Simulation summary

r²SCAN gives NiAl (CsCl-type) Σ9[1-10](221) STGB with Mo on Al sites (1.35 solute atoms per nm²) (remark: a lower structure may exist) a shortest molybdenum-nickel distance of 2.47 Å, a shortest molybdenum-aluminum distance of 2.65 Å, a Bader charge on the molybdenum solute of 0.16 e and a Δδn (normal expansion, relative to clean GB) of -0.01 Å.